Q: What does HSE06 give for L12 Fe3Ga (Pm-3m)?
A: The maximum spin magnetic moment on a single atom is 2.987 μB.
As measured, Fe3Ga (Fm-3m) has an ordered moment of 2.18 μB (for Fe, 298 K, site D).

Task: estimate the HSE12s result for a (001) film of Nb2Co7 (about 12 Å thick, with Cu for the outermost Co).
Answer: electronic density of states near the Fermi level (within about 0.2 eV) 0.353 states/eV per atom, spin polarization near the Fermi level 22.97 % and maximum spin magnetic moment on a single atom 2.203 μB